{"compound": "Pb4S2SeTe", "space_group": "No. 10", "system": "neutral Va_{Pb} (next to 3 S, 1 Se and 2 Te), supercell of 32 atoms", "method": "DFT (PBE)", "average outward breathing displacement of the defect's nearest neighbours [Å]": 0.027, "max. displacement of host atoms [Å]": 0.184}
{"compound": "WMoO6", "space_group": "No. 99", "system": "neutral Va_{W}, biaxially strained by -1.6% in the (001) plane, supercell of 32 atoms, pure-element chemical potentials", "method": "DFT (PBEsol)", "ΔE_f [eV]": 18.04}